First-principles data

| crystal | method | remark | result |
|---|---|---|---|
| ZrB12 deposited on Si(110) | r2SCAN with HSE06 band edges | this method failed its lab check | Schottky barrier height for electrons 0.43 eV; Schottky barrier height for holes 0.69 eV |
| R-3m Sb(0001) on I-42m Cu2HgGeS4(110) | r2SCAN+rVV10 with HSE06 band edges | this method failed a lab check: a barrier's change between two metals on one substrate | Schottky barrier height for electrons 0.56 eV; Schottky barrier height for holes 0.52 eV |
| Co2FeSi(100)/FeS2(100) | r2SCAN+rVV10 | this method failed a lab check: work of separation | work of interfacial separation 2.79 J/m^2 |
| NiO(100)/NiF2(100) | r2SCAN+rVV10 | - | work of interfacial separation 1.21 J/m^2; minimum interfacial distance 1.99 Å; interface dipole Δ -0.49 eV |
| Hg0.375Cd0.125Mg0.5S/GaP0.75Sb0.25 on MgS0.875Se0.125(110) | HSE06 with spin–orbit coupling | - | valence band step from GaP0.75Sb0.25 to Hg0.375Cd0.125Mg0.5S -1.471 eV; calculated band gap Eg of Hg0.375Cd0.125Mg0.5S 2.211 eV; calculated band gap Eg of GaP0.75Sb0.25 1.440 eV |
| F-43m GaP(110) on I-42d ZnSnP2(110) | r2SCAN+rVV10 with HSE06 band edges | not checked against measurements | valence band step from ZnSnP2 to GaP -0.17 eV; conduction band step from ZnSnP2 to GaP 0.33 eV |
| AlP(110) deposited on GaP(110) | r2SCAN+rVV10 with dielectric-dependent hybrid r2SCAN band edges | this method missed its lab check | conduction band step from GaP to AlP -0.46 eV |
| Bi3Tl in contact with a-HfO2 | r2SCAN meta-GGA | a learned potential made the glass; this method failed a lab check: effective work function on HfO₂ | effective gate work function φm,eff 4.198 eV |
| crystalline HfZrN2 in contact with a-Al2O3, interfacial oxygen 2 nm⁻² | r2SCAN meta-GGA | a learned potential made the glass; this method failed its lab check | effective gate work function φm,eff 3.752 eV |
| Fm-3m Co2FeSi(100) on I-42m Cu2HgGeS4(001) | r2SCAN+rVV10 | - | minimum interfacial distance 2.22 Å; interface dipole Δ -0.06 eV |
| MnIr(112)/CaPtO3(110) Schottky contact | r2SCAN+rVV10 with HSE06 band edges | this method failed a lab check: a barrier's change between two metals on one substrate | Schottky barrier height for electrons 2.13 eV; Schottky barrier height for holes 0.98 eV |
| phosphorene on MoSi2N4 | HSE06 with r2SCAN's spin-orbit shift | - | calculated band gap Eg of MoSi2N4 2.396 eV; calculated band gap Eg of phosphorene 1.554 eV |